[r²SCAN ΔSCF on r²SCAN+rVV10 geometries] α-cristobalite SiO2(101) with 2.4 OSiMe3 and 2.4 OH per nm², O atom (in O4Ru; bonded to Ru, and to C of the surface) of reacted RuO4 (turned into CH3O4Ru (with CH3 from the slab, on Si)), coverage 0.61 per nm² (remark: not checked against measurements; one of several forms of this termination; other products may be lower; less sure, as electrons probably drifted into a level that the hole pulls down): O 1s BE shift (reference: O attached to Ru in RuO4 vapor) = -1.91 eV, core-hole screening part of the O 1s CLS relative to O bonded to Ru in an isolated RuO4 molecule = -0.80 eV